DFT results

[r2SCAN+rVV10] HNEtMe adsorbed on fluorinated α-Al2O3(0001), with 15.3 bridging F per nm², coverage 0.73 per nm², intact: deformation energy of the surface = 0.03 eV, deformation energy of the adsorbate = 0.00 eV, interaction energy of the deformed adsorbate and surface = -0.42 eV, nonlocal dispersion term of the adsorption energy = -0.25 eV
[r2SCAN meta-GGA] Σ73 (1 1 12)[1-10] symmetric tilt grain boundary in bcc W (remark: may depend on the cell's size): radius of the largest interstitial hole, to the nearest nucleus = 2.26 Å
[harmonic transition-state theory on rev-vdW-DF2] c-[C(CH(CH2)(CH3))CHCC(CH3)(O)CHCH]* + O* → c-[C(CH(CH2)2)CHCC(CH3)(O)CHCH]* + OH* on Ru(10-15) (remark: this method missed its lab check on barriers): log10 of the forward rate constant in s⁻¹ (200 °C, per site at unit coverages) = -5.2, log10 of the forward rate constant in s⁻¹ (300 °C, per site at unit coverages) = -2.1, log10 of the forward rate constant in s⁻¹ (400 °C, per site at unit coverages) = 0.0, log10 of the backward rate constant in s⁻¹ (300 °C, per site at unit coverages) = 1.6
[r2SCAN meta-GGA] a-InGaZnO4 at a low density of 4.75 g/cm³, O atom (neighbours Zn at 1.85 Å (which has 3 O), Zn at 1.93 Å (4 O), In at 2.04 Å (4 O); 2.91 Å from the defect) at an O vacancy (charge 0; the missing O was bonded to 1 In and 1 Ga; nearest metals In at 1.6 Å, Ga at 1.6 Å, In at 3.2 Å, Zn at 3.6 Å and Ga at 3.8 Å) (remark: not checked against measurements; a learned potential made the glass; with the core hole its sign may differ): initial-state O 1s binding-energy shift (relative to its element's mean in the defect-free film) = 0.39 eV, initial-state O 1s binding-energy shift (relative to the same atom without the defect) = 0.29 eV
[LAK on r2SCAN geometries] In-Ga-Zn oxide (amorphous, 2:2:1 metal atomic ratio), In atom (bonded to 6 O at 2.12 to 2.45 Å), defect-free, quenched sample 3 (remark: such values missed their lab check, which had only other elements; a learned potential made the glass): quadrupole coupling C_Q of ¹¹⁵In = 221 MHz
[r2SCAN+rVV10] amorphous HfO2 with 6.7 OH per nm², reaction O-H* + Hf(NMe2)4 → O-Hf(NMe2)3* + HNMe2 (Hf(NMe2)4 = tetrakis(dimethylamido)hafnium) at a full inhibitor layer of ethanol (bound by EtOH + OH* → C2H5O* + H2O; 5.9 per nm²), less one molecule per cell,, 1.19 nm² cell (remark: not checked against measurements; one patch of a glass that a learned potential made): reaction energy (from the separated reactants to the adsorbed products) = -0.39 eV
[harmonic transition-state theory on rev-vdW-DF2] elementary step MoOBr3* + * → MoOBr2* + Br* on Mo(110) (remark: this method missed its lab check on barriers; further bonds break past the saddle): log10 of the forward rate constant in s⁻¹ (200 °C) = 11.3, log10 of the forward rate constant in s⁻¹ (300 °C) = 11.5, log10 of the forward rate constant in s⁻¹ (400 °C) = 11.6, log10 of the backward rate constant in s⁻¹ (300 °C, per site at unit coverages) = 10.4
[B2GP-PLYP-D3(BJ)//ωB97X-D3(BJ)] dissociative ionization of gas-phase AlH(SH) by electron impact to give Al(SH)⁺ + H + 2e⁻ (remark: not checked against measurements): thermochemical threshold energy at 0 K = 10.20 eV
[harmonic transition-state theory on optB88-vdW//rev-vdW-DF2] surface reaction Ti(C2H5)F3* → Ti(C2H4)F3* + H* on the Al-terminated γ-TiAl(110) surface (remark: the same calculation in rev-vdW-DF2 missed its lab check on barriers; the barrier may be too low, as DFT didn't follow the whole path): log10 of the forward rate constant in s⁻¹ (200 °C) = 6.4, log10 of the forward rate constant in s⁻¹ (300 °C) = 7.6, log10 of the forward rate constant in s⁻¹ (400 °C) = 8.4, log10 of the backward rate constant in s⁻¹ (300 °C, per site at unit coverages) = 8.4
[DD-r2SCAN] α-quartz SiO2 (P3221), interstitial N, net spin 1 μB at charge -2 and 0 μB at charge -3, in a metastable form at charge -2 (remark: one charge is never the lowest (negative U); an unsure charge correction): mass-weighted displacement ΔQ between the charge states (-2/-3) = 9.18 amu^½ Å, largest displacement of an atom between the charge states (-2/-3) = 0.72 Å
[HSE06 on r2SCAN geometries] Si (Fd-3m), boron on the silicon site at the undissociated screw dislocation, Burgers vector 1/2⟨110⟩, line along ⟨110⟩, core structure: glide set, reconstructed with a double period, one defect per 15.4 Å of line (remark: the same calculation in r2SCAN missed its lab check): binding energy to the dislocation (positive if they attract, charge -1) = 0.07 eV
[B2GP-PLYP-D3(BJ)//ωB97X-D3(BJ)] gas-phase dissociative ionization e⁻ + Hacnac → CH3C(O)CHC(CH3)NH⁺ (rearranged) + CH3 + 2 e⁻, parent molecule: 4-methylamino-3-penten-2-one (remark: this method's mean absolute error is over its lab check's limit): thermochemical threshold energy at 0 K = 10.95 eV